## amorphous InGaZnO4, O atom (bonded to 1 In, 2 Ga and 1 Zn at 1.89 to 2.22 Å), defect-free, quenched sample 8
r²SCAN with semicore states results
remark: such values missed their lab check; a learned potential made the glass
¹⁷O C_Q: 3.49 MHz